At the TM level, Ti3TaC2As2 (P3m1, trigonal) (remark: doubtful: it includes the strain energy of another functional's geometry) shows a formation enthalpy of -0.95 eV/atom.
According to DFT-LDA, HgTlAlSeTe3 (P1, triclinic) has a formation enthalpy of -0.28 eV/atom.
At the WC level, VPt5 (P4/mmm, tetragonal) (remark: doubtful: it includes the strain energy of another functional's geometry) shows a formation enthalpy of -0.27 eV/atom.
At the GGA-PBEsol level, YPdAs (Pnma) shows a formation enthalpy of -1.25 eV/atom.
According to GGA-PBEsol, A15 Mo3Ge (Pm-3n, cubic) has a formation enthalpy of -0.21 eV/atom. Measurements on it find a formation enthalpy of -21 kJ/mol.
According to r2SCAN meta-GGA, LaGa4 (I4/mmm, tetragonal) has a formation enthalpy of -0.56 eV/atom.
At the MACE-MPA-0 (machine-learned potential) level, BaIn2O4 (P6322, hexagonal) shows a formation enthalpy of -1.87 eV/atom.
According to HSE06 hybrid DFT, CaS3 (Aea2, orthorhombic) has a formation enthalpy of -1.06 eV/atom.